{"formula": "OH-terminated α-cristobalite SiO2(101) with 4.9 single Si-OH groups per nm²", "case": "band of the bend of OH bonded to Zr (mixed with the torsion of OH bonded to Si; one mode per cell) at the reacting site after the step Zr-O-H* + HfCl4 → Zr-O-HfCl3* + HCl (earlier: ZrCl4 binds at O-H and loses Cl as HCl, then H2O replaces the grafted group's Cl with OH, releasing HCl (three times)), 1.6 nm² supercell", "xc": "rev-vdW-DF2", "remark": "such values missed their lab check in r2SCAN+rVV10; the product may have lower forms", "harmonic frequency [1/cm]": 466}